DFT results

tetragonal ordered Si<sub>0.5</sub>Ge<sub>0.5</sub> (P-4m2), point defect Vac<sub>Ge</sub><sup>×</sup> (next to 2 Ge and 2 Si), 64-site supercell by GGA-PBEsol (remark: doubtful) -> total spin moment m<sub>s</sub> of the cell 0.200 μ_B, largest on-site spin moment 0.018 μ_B